First-principles data

Q: What does LDA give for Cs4PtO4 (space group C2/m, #12)?
A: The density of states within about 0.2 eV of the Fermi level is 1.271 states/eV per atom.

Q: What does r²SCAN give for Zr3Ru2Pt (space group P4/mmm, #123) (biaxially strained by +2% in the (001) plane)?
A: The density of states within about 0.2 eV of the Fermi level is 0.742 states/eV per atom, the energy relative to the unstrained cell is 8.187 meV/atom and the mean in-plane stress, positive in tension is 3.373 GPa.

Q: What does vdW-DF-cx give for Ru2B3 (space group P63/mmc) (at 5 GPa)?
A: The density of states within about 0.2 eV of the Fermi level is 0.203 states/eV per atom.

Task: estimate the r²SCAN result for CaCo2Ga2 (space group I4/mmm, #139) (at the lattice parameters of CaCo2Si2).
Answer: density of states within about 0.2 eV of the Fermi level 0.576 states/eV per atom

Task: estimate the TPSS result for delta-Ni2Al3 (space group P-3m1).
Answer: density of states within about 0.2 eV of the Fermi level 0.265 states/eV per atom

Q: What does GGA-PBEsol give for Pd3Ga2 (space group P-3m1) (on the lattice of Au3Ga2)?
A: The density of states within about 0.2 eV of the Fermi level is 0.574 states/eV per atom.

Q: What does LDA give for Zr2TiWSi4 (space group Pm, #6)?
A: The density of states within about 0.2 eV of the Fermi level is 0.548 states/eV per atom.

Task: estimate the GGA-PBEsol result for GaB3NP3 (space group Pm, #6).
Answer: density of states within about 0.2 eV of the Fermi level 0.103 states/eV per atom

Q: What does GGA-PBEsol give for a 2D slab of NbWTe4 (uniaxially strained in-plane by +1%, normal to a shortest lattice vector)?
A: The density of states within about 0.2 eV of the Fermi level is 0.715 states/eV per atom, the energy relative to the unstrained cell is 0.872 meV/atom and the uniaxial stress, positive in tension is 0.769 N/m.

Q: What does r²SCAN give for B20 RhSn?
A: The density of states within about 0.2 eV of the Fermi level is 0.264 states/eV per atom.

Q: What does GGA-PBEsol give for W3Pt (space group Pm-3n) (+2% biaxial strain in the (001) plane, other dimensions held)?
A: The density of states within about 0.2 eV of the Fermi level is 0.943 states/eV per atom, the energy relative to the unstrained cell is 28.59 meV/atom and the mean in-plane stress, positive in tension is 14.09 GPa.

Q: What does r²SCAN give for TiPd3 (space group Pmmn) (+1.5% biaxial strain in the (001) plane) (remark: doubtful: the average over energy may be far from the value at the Fermi level itself, and can even change the other way)?
A: The density of states within about 0.2 eV of the Fermi level is 0.503 states/eV per atom.

Task: estimate the r²SCAN result for TiMo2Ge2 (space group P4/mbm).
Answer: density of states within about 0.2 eV of the Fermi level 0.703 states/eV per atom

Q: What does LDA give for TiAg5 (space group Cmmm)?
A: The density of states within about 0.2 eV of the Fermi level is 0.844 states/eV per atom, the spin polarisation near the Fermi level is 32.23 % and the largest spin moment on one atom is 0.844 μB.

Task: estimate the r2SCAN+SOC result for Cu7Pb (space group Fm-3m, #225).
Answer: density of states within about 0.2 eV of the Fermi level 0.280 states/eV per atom

Q: What does vdW-DF-C09 give for Sn3SSe5 (space group Cm, #8) (at the lattice parameters of Pt3SSe5)?
A: The density of states within about 0.2 eV of the Fermi level is 0.109 states/eV per atom.

Q: What does r2SCAN+rVV10 give for AuNiSn (space group P-62m)?
A: The density of states within about 0.2 eV of the Fermi level is 0.527 states/eV per atom.

Task: estimate the r²SCAN result for Au5Zn4Ge (space group P4/mmm, #123).
Answer: density of states within about 0.2 eV of the Fermi level 0.212 states/eV per atom

Task: estimate the optB88-vdW result for Fe4NiGa2 (space group R-3m) (+1.5% biaxial strain in the (0001) plane, other dimensions held).
Answer: density of states within about 0.2 eV of the Fermi level 0.504 states/eV per atom, spin polarisation near the Fermi level 4.03 % and largest spin moment on one atom 2.193 μB

Task: estimate the r2SCAN+rVV10 result for Zr2VS4Se2 (space group P3m1, #156).
Answer: density of states within about 0.2 eV of the Fermi level 0.241 states/eV per atom, spin polarisation near the Fermi level 13.90 % and largest spin moment on one atom 1.207 μB

Q: What does GGA-PBEsol give for FePtPdMn (space group I-4m2, #119)?
A: The density of states within about 0.2 eV of the Fermi level is 0.692 states/eV per atom, the mean Fermi velocity is 3.017 10⁵ m/s, the spin polarisation near the Fermi level is 41.50 % and the largest spin moment on one atom is 3.469 μB.

Q: What does GGA-PBEsol give for TiTaCu5Pt (space group Pmm2, #25) (biaxially strained by -3.6% in the (001) plane)?
A: The density of states within about 0.2 eV of the Fermi level is 0.657 states/eV per atom, the energy relative to the unstrained cell is 29.65 meV/atom and the mean in-plane stress, positive in tension is -10.22 GPa.

Q: What does LAK give for Y2BiO2 (space group I4/mmm, #139) (at 5 GPa)?
A: The density of states within about 0.2 eV of the Fermi level is 0.110 states/eV per atom.

Task: estimate the LDA result for Y4SeTe5 (space group C2/m).
Answer: density of states within about 0.2 eV of the Fermi level 0.165 states/eV per atom